1. SnGeSi (C2/m), -0.8% biaxial strain in the (100) plane: GFN1-xTB (tight binding) energy relative to the unstrained structure 1.248 meV atom⁻¹, mean in-plane normal stress in the tension-positive convention -0.964 GPa
2. CsPbBr3 (R-3c), +1.5% biaxial strain in the (0001) plane: PBEsol energy relative to the unstrained structure 1.614 meV atom⁻¹, mean in-plane normal stress in the tension-positive convention 0.442 GPa
3. hexagonal mercury(II) oxide, +1.6% uniaxial strain along [0001]: r²SCAN+D3(BJ) energy relative to the unstrained structure 0.667 meV atom⁻¹, tension-positive uniaxial stress 0.844 GPa
4. beta-tungsten, +0.75% biaxial strain in the (001) plane: PET-OMat-S (machine-learned potential) energy relative to the unstrained structure 3.559 meV atom⁻¹, mean in-plane normal stress in the tension-positive convention 4.612 GPa
5. SnGe4Se4Te (R3m), +1.5% biaxial strain in the (0001) plane: SevenNet-l3i5 (machine-learned potential) energy relative to the unstrained structure 2.185 meV atom⁻¹, mean in-plane normal stress in the tension-positive convention 0.913 GPa
6. Ga3AlN2P2 (Cm), +1.5% uniaxial strain along [010]: PET-OMat-S+D3(BJ) (machine-learned potential) energy relative to the unstrained structure 2.068 meV atom⁻¹, tension-positive uniaxial stress 2.900 GPa
7. InGaSTe₂ (Cc), -1.5% biaxial strain in the (001) plane, other dimensions held: r2SCAN energy relative to the unstrained structure 2.709 meV atom⁻¹, mean in-plane normal stress in the tension-positive convention -0.961 GPa
8. Cs₂MoO₂S₂ (C2/c), -3.6% biaxial strain in the (001) plane: MACE-MPA-0 (machine-learned potential) energy relative to the unstrained structure 6.752 meV atom⁻¹, mean in-plane normal stress in the tension-positive convention -1.025 GPa
9. MgZnO₂ (P4̄m2), -2% biaxial strain in the (001) plane: PBEsol energy relative to the unstrained structure 3.205 meV atom⁻¹, mean in-plane normal stress in the tension-positive convention -2.134 GPa
10. LaBiAl2O6 (R3), +1% biaxial strain in the (0001) plane: MACE-MPA-0 (machine-learned potential) energy relative to the unstrained structure 2.744 meV atom⁻¹, mean in-plane normal stress in the tension-positive convention 3.808 GPa
11. CuPN2 (I-42d), +0.75% uniaxial strain along [110]: r2SCAN energy relative to the unstrained structure 0.370 meV atom⁻¹, tension-positive uniaxial stress 1.975 GPa
12. Cd3Hg3Se5Te (P3m1), -0.5% biaxial strain in the (10-10) plane: PBEsol energy relative to the unstrained structure 0.246 meV atom⁻¹, mean in-plane normal stress in the tension-positive convention -0.290 GPa
13. cubic cadmium selenide (F4̄3m), -1.5% biaxial strain in the (111) plane: bond-order (force field) energy relative to the unstrained structure 3.947 meV atom⁻¹, mean in-plane normal stress in the tension-positive convention -1.575 GPa
14. rhombohedral germanium telluride, +5.4% shear strain between [11-20] and [1-100]: PBEsol energy relative to the unstrained structure 10.01 meV atom⁻¹, shear stress σs 2.171 GPa
15. stannite copper cadmium germanium selenide (I4̄2m), +1.6% uniaxial strain along [100]: PBEsol energy relative to the unstrained structure 0.745 meV atom⁻¹, tension-positive uniaxial stress 0.676 GPa
16. NaAgF2 (P21/m), -1% uniaxial strain along [100]: r2SCAN energy relative to the unstrained structure 0.275 meV atom⁻¹, tension-positive uniaxial stress -0.669 GPa
17. 3R-copper gallium oxide, +0.5% biaxial strain in the (10-10) plane: LDA energy relative to the unstrained structure 0.722 meV atom⁻¹, mean in-plane normal stress in the tension-positive convention 2.169 GPa
18. Mg4SeTe3 (R3m), -2.4% biaxial strain in the (0001) plane: r2SCAN energy relative to the unstrained structure 8.515 meV atom⁻¹, mean in-plane normal stress in the tension-positive convention -1.827 GPa
19. GeSi3 (P-4m2), +0.75% biaxial strain in the (001) plane: GFN1-xTB (tight binding) energy relative to the unstrained structure 0.970 meV atom⁻¹, mean in-plane normal stress in the tension-positive convention 0.915 GPa
20. In₂GaAlSe₄ (C2), +1.5% biaxial strain in the (001) plane: PET-MAD-S 1.6 (machine-learned potential) (remark: doubtful: it relaxed to a cell whose proportions differ from the given one's by over 8%) energy relative to the unstrained structure 1.755 meV atom⁻¹, mean in-plane normal stress in the tension-positive convention 0.634 GPa
21. GaB₂P₃ (P3m1), +1.6% biaxial strain in the (0001) plane: WC energy relative to the unstrained structure 5.055 meV atom⁻¹, mean in-plane normal stress in the tension-positive convention 3.830 GPa
22. hexagonal diamond silicon (P6₃/mmc), -2% biaxial strain in the (11-20) plane: PBEsol energy relative to the unstrained structure 10.46 meV atom⁻¹, mean in-plane normal stress in the tension-positive convention -4.212 GPa
23. BaY2O4 (Fd-3m), +2.25% biaxial strain in the (110) plane: PET-OMAD-S (machine-learned potential) energy relative to the unstrained structure 7.491 meV atom⁻¹, mean in-plane normal stress in the tension-positive convention 3.529 GPa
24. CdHgZn₂Se₄ (Cm), +2% uniaxial strain along [100], other dimensions held: r2SCAN energy relative to the unstrained structure 2.806 meV atom⁻¹, tension-positive uniaxial stress 1.714 GPa